{"formula": "SnGeSi₂O₈", "sg": "Cmm2", "case": "Sn_Si⁰ (site 1 of 2), 24-atom cell, from the pure elements", "xc": "PBEsol", "remark": "doubtful", "energy of formation [eV]": 4.23}